Simulation summary

Crystal, Symmetry, System, Functional, Remark, Result
NiCu2Si, "I4/mmm, no. 139", -, PBEsol+DMFT, -, maximum long-time d-shell magnetic moment in the paramagnetic phase 0.035 Bohr magnetons; maximum equal-time d-shell moment 0.936 Bohr magnetons; quasiparticle mass enhancement factor m*/mb 1.087
YLaRu2Sn2, "P4mm, no. 99", -, DFT (r2SCAN), -, enthalpy of formation -0.61 eV per atom
Ag2In, "R3m, no. 160", -, DFT (LDA), -, enthalpy of formation 0.02 eV per atom
RaSrSeTe, "R3m, no. 160", -, DFT (r2SCAN), -, conduction-band effective mass 0.40 m0
Ga2NAs, "R3m, no. 160", at 6 GPa, DFT (r2SCAN), -, resistivity ρ at 300 K 43.9 μΩ·cm
LuCuAl, "P63/mmc, no. 194", -, DFT-PBEsol, -, product of resistivity and electron mean free path along the c direction 6.777 10⁻¹⁶ Ω m²
ScNiF6, R-3, at 6 GPa, DFT (r2SCAN), without LO-TO splitting, highest optical phonon frequency at Γ 623 cm⁻¹
BaMgTe2, "Cmcm, no. 63", -, hybrid DFT (HSE06), -, enthalpy of formation -1.49 eV per atom
InGa3As2Sb2, R3m, -, DFT-PBEsol, -, atomic volume 27.0 A^3/atom
Ag2AuTlTiSe4, "P-42m, no. 111", -, MACE-MPA-0 (machine-learned potential), -, enthalpy of formation -0.46 eV per atom
KLuS2, R-3m, -, DFT (LDA), -, enthalpy of formation -2.01 eV per atom
MoRh3Al2, P4/mmm, -, rSCAN, -, electronic density of states near the Fermi level (within about 0.2 eV) 0.358 states/eV per atom
Sc2NiAl, "P4/mmm, no. 123", -, DFT-PBEsol, -, elastic tensor component C13 81.09 GPa; elastic tensor component C33 105.0 GPa; elastic tensor component C44 64.28 GPa; free-carrier plasma energy averaged over all directions 3.553 eV; intraband plasma frequency ωp (E ∥ ab) 4.029 eV; Drude plasma energy ħω_p along the c axis 2.324 eV
ordered In0.25Ga0.75P, "R3m, no. 160", -, DFT (r2SCAN), -, a-axis lattice constant 3.932 angstrom; cell parameter along the c axis 38.70 angstrom; volumetric mass density 4.306 g cm⁻³; mean distance to the closest neighbouring atom 2.378 angstrom
chalcopyrite magnesium silicon nitride, -, -, DFT-PBEsol, -, atomic volume 10.6 A^3/atom
Ag2SnF6, "P-31m, no. 162", -, SG4, doubtful, ε(0) 7.4